Simulation summary

DFT-PBEsol predicts that a neutral As-on-Ga antisite (next to 4 Sb) in InGa2AsSb2 (space group P3m1) (24-atom cell) has an average outward breathing displacement of the defect's nearest neighbours of 0.098 Å and a displacement d_max of the most displaced host atom of 0.120 Å. PET-MAD-S 1.6 (machine-learned potential) predicts that the (110) face of CNZr2 (space group P4/mmm) (11.5 Å thick film) has an E_surf of 1.61 J m-2. DFT-PBEsol gives the (010) face of AlAsGa2P2 (space group Imm2) (3.9 Å thick film) a mean distance to the closest neighbouring atom of 2.309 Å, a separation of the film's two opposite outermost atomic planes of 4.279 Å and a shortest interatomic contact of 2.277 Å. DFT-PBEsol predicts that Hf on the Ti site (Hf_{Ti}) in NiSi2Ti (space group Pmmm) (1 in every 8 substituted) has a lattice parameter along the a axis of 3.527 Å, a b-axis lattice constant of 3.773 Å, a unit-cell edge length c of 3.795 Å, an average bond length at the dopant site (12 nearest neighbors) of 2.689 Å and a relative change in volume per atom of 1.580 %. DFT-PBE predicts that the (11-20) face of CdPbSSe (space group R3m) (8.3 Å thick film) has an EA of 3.51 eV. DFT-HSE06 gives a neutral S vacancy (next to 3 In) in a sheet of InGaS2 (36-atom cell) a calculated maximum gap around the Fermi energy of 1.899 eV and a calculated energy gap between occupied and unoccupied states of 1.899 eV. DFT-HSE06 gives a (001)-oriented slab of cesium chloride (roughly 11 angstroms thick) a calculated min. direct gap of 5.748 eV. Measurements on AlSb (F-43m) find a smallest direct gap of 2.3 eV (zincblende, 0 K, at zone centre). DFT-r2SCAN gives aluminum antimonide (space group F-43m) a calculated min. direct gap of 2.120 eV. DFT (LDA) predicts that the (11-20) face of B2NP (space group R3m) (5.8 Å thick film) has an EA of 4.49 eV. revTPSS predicts that the (110) face of GeO4Si (space group C2221) (10.0 Å thick film) has a valence band maximum below the vacuum level of 8.11 eV. PET-OMAD-S (machine-learned potential) gives C4Ta3W (space group Pm-3m) (remark: doubtful: the cell and its end members may not have kept one structure) an E_mix (ref. TaC and WC, both Fm-3m) of 4.741 meV/atom. PW91 gives In2Pt3 (space group P63/mmc) (remark: doubtful: it includes the strain energy of another functional's geometry) a formation energy per atom of -0.46 eV atom⁻¹.